Simulation summary

PET-MAD-S 1.6 (machine-learned potential) gives Hg₃SSe₂ (P3m1, trigonal) (uniaxial strain ε = -0.8% along [112̄0]) a lowest zone-center optical phonon frequency (negative if imaginary) of 16.21 cm^-1.
PET-MAD-S 1.6 (machine-learned potential) predicts that 1T-PdSe₂ (P3̄m1, trigonal) (P = 15 GPa) has a lowest zone-center optical phonon frequency (negative if imaginary) of 124.0 cm^-1.
MACE-MPA-0 (machine-learned potential) gives EuIrGe₂ (R3̄m, rhombohedral) a lowest zone-center optical phonon frequency (negative if imaginary) of 69.12 cm^-1.
Measurements on Mg2SiO4 (olivine) at ambient pressure find a refractive index of 1.651 (at 589 nm, mean index). DFT-r2SCAN predicts that Mg₂SiO₄ (Cmc2₁, orthorhombic) (P = 15 GPa) has a lowest zone-center optical phonon frequency (negative if imaginary) of 115.7 cm^-1, a one-third of the trace of the high-frequency dielectric tensor of 3.041 and a mean long-wavelength refractive index of 1.744.
DFT-PBEsol predicts that Ba₂AuBi (Fm3̄m, cubic) has a lowest zone-center optical phonon frequency (negative if imaginary) of 33.28 cm^-1.
DFT-PBEsol gives Cd3HgMn2Te6 (P3m1) (remark: not the ground state) a lowest zone-center optical phonon frequency (negative if imaginary) of 16.46 cm^-1.
DFT-HSE06 predicts that NbMoCN (R3m) has a lowest zone-center optical phonon frequency (negative if imaginary) of 168.4 cm^-1.
DFT-PBEsol gives RbKZn₂P₂ (P3̄m1, trigonal) a lowest zone-center optical phonon frequency (negative if imaginary) of 58.12 cm^-1, a mean κ_lat (T = 300 K) of 3.835 W/m-K, a lattice thermal conductivity perpendicular to the c axis at 300 K of 5.101 W/m-K, a lattice thermal conductivity in the c direction at 300 K of 1.303 W/m-K and a lattice thermal conductivity (κxx + κyy + κzz)/3 at 300 K with one isotope per element of 3.994 W/m-K.
DFT-r2SCAN predicts that Mg₂CdZn₂Te₅ (R3m, rhombohedral) has a lowest zone-center optical phonon frequency (negative if imaginary) of 22.33 cm^-1, a mean κ_lat (T = 300 K) of 5.018 W/m-K, a lattice thermal conductivity perpendicular to the c axis at 300 K of 5.787 W/m-K and a lattice thermal conductivity (κxx + κyy + κzz)/3 at 300 K with one isotope per element of 5.167 W/m-K.
DFT-PBEsol gives PdAu2Zn (P4mm) a lowest zone-center optical phonon frequency (negative if imaginary) of 66.35 cm^-1, a phonon-induced electrical resistivity parallel to the basal plane at 300 K of 5.081 micro-ohm cm, a c-axis electron-phonon resistivity at 300 K of 4.271 micro-ohm cm, an electron-phonon coupling strength λ of 0.210 and an electron mean free path at 300 K of 24.01 nm.
PET-OMat-S (machine-learned potential) predicts that NbIrCo (P6₃/mmc, hexagonal) (uniaxially strained by +3.6% along [112̄0], zero transverse strain) has a lowest zone-center optical phonon frequency (negative if imaginary) of 71.60 cm^-1.
PET-OMat-S (machine-learned potential) predicts that HfTiTaSn (P4mm, tetragonal) has a lowest zone-center optical phonon frequency (negative if imaginary) of 118.9 cm^-1.
DFT-PBEsol predicts that V₂MoN₃ (R32, rhombohedral) (in the unit cell of Ta₂MoN₃) has a lowest zone-center optical phonon frequency (negative if imaginary) of 198.6 cm^-1.
DFT-r2SCAN predicts that ZrGe (Pnma, orthorhombic) has a lowest zone-center optical phonon frequency (negative if imaginary) of 102.7 cm^-1.
PET-MAD-S 1.6 (machine-learned potential) gives TiV₅ (P3̄m1, trigonal) a lowest zone-center optical phonon frequency (negative if imaginary) of 144.6 cm^-1.
DFT-PBEsol predicts that PdNiSn₄ (P4/mmm, tetragonal) has a lowest zone-center optical phonon frequency (negative if imaginary) of 71.36 cm^-1.